Computed values

Formula & Symmetry & Case & Method & Result \\
\hline
Zr4RuSi4 & C2/m & +1.2% shear strain between [010] and [001] & PET-OMat-S (machine-learned potential) & strain energy per atom 1.045 meV atom⁻¹; σ$_{shear}$ 1.587 GPa \\
AgInTeS & I212121 & -2% uniaxial strain along [100] & DFT (PBEsol) & strain energy per atom 0.781 meV atom⁻¹; applied uniaxial stress (σ > 0 for tension) -0.422 GPa \\
boron subarsenide (B$_{6}$As) & R-3m & +2.25% shear strain between [0001] and [11-20] & PET-MAD-S 1.6 (machine-learned potential) & strain energy per atom 2.197 meV atom⁻¹; σ$_{shear}$ 3.392 GPa \\
aluminum monoselenide (AlSe) & - & 2D form, -1% biaxial strain in its plane & rev-vdW-DF2 & strain energy per atom 1.821 meV atom⁻¹; average in-plane stress (tensile positive) -0.981 N/m \\